Computed values

According to harmonic transition-state theory on optB88-vdW//rev-vdW-DF2, the dissociation of adsorbed CH<sub>2</sub>NH into adsorbed CHNH and H on Ru(0001) (remark: the same calculation in rev-vdW-DF2 missed its lab check on barriers) has a lg(k<sub>fwd</sub>/s⁻¹) at 200 °C of 11.8, a lg(k<sub>fwd</sub>/s⁻¹) at 300 °C of 12.0, a lg(k<sub>fwd</sub>/s⁻¹) at 400 °C of 12.2, a base-10 logarithm of the per-site reverse rate constant in s⁻¹ at 300 °C and unit coverages of 7.7 and a reactive sticking coefficient at 300 °C (log10) of 0.0.

At the harmonic transition-state theory on rev-vdW-DF2 level, the reaction MoOF* → MoO* + F* on Mo(111) (remark: this method missed its lab check on barriers) shows a lg(k<sub>fwd</sub>/s⁻¹) at 200 °C of 8.7, a lg(k<sub>fwd</sub>/s⁻¹) at 300 °C of 9.4, a lg(k<sub>fwd</sub>/s⁻¹) at 400 °C of 10.0 and a base-10 logarithm of the per-site reverse rate constant in s⁻¹ at 300 °C and unit coverages of 11.0.